r2SCAN gives the (110) Al₃Co₅ surface (space group Cmmm, no. 65) (outermost layer half a plane of CoAl, subsurface CoAl and 2 Co) a surface energy of 2.5 J/m2.
r2SCAN with HSE06 band edges predicts that oxygen on the fluorine site (O_F) in CsSbF₆ (space group R3̄, no. 148) has an emission width at 300 K (hole capture at charge -1) of 0.77 eV.
HSE06 gives the (100) AlGa₂Sb₃ surface (space group I4̄m2, no. 119) (outermost layer AlGa2Sb3, subsurface AlGa2Sb3, from the bulk band edges) an ionization potential of 4.9 eV.
r2SCAN+U predicts that the (111) surface of β-Ni2As2O7 (space group C2/m) (ending in O over O and Ni, from the bulk band edges) has an electron affinity of 4.4 eV.